Calculations on CHOH/Ru(0001) precovered with dmpd at a density of 1.3 nm⁻² (1.59 nm² cell, dmpd: 2,4-dimethylpentadienyl) with RPBE//rev-vdW-DF2 (remark: the same calculation in rev-vdW-DF2 missed its lab check on clean surfaces; an adsorbed state may be short-lived; the clean surface's cell may differ in width) yield a ΔE_ads relative to the clean surface (positive = weaker adsorption) of 0.22 eV.